Calculated properties

- O_C near the interface of SiO₂ with the polar (0001) and (000-1) faces of 4H-SiC, 4H-SiC(0001) Si-face/SiO₂, interface no. 1, 4.2 Å on the semiconductor side: HISS (remark: one site in one model; the same calculation in HSE06 missed its lab check) defect level (+2/+1) above EV of 4H-SiC 2.08 eV, defect level (+1/0) above EV of 4H-SiC 2.72 eV